We ran DFT-r2SCAN on orthorhombic CoNiSi$_2$ (Pmn2$_1$, #31) (2 + 2 superlattice) and found that its mean interatomic distance between cobalt and its 10 nearest neighbouring atoms is 2.463 angstrom.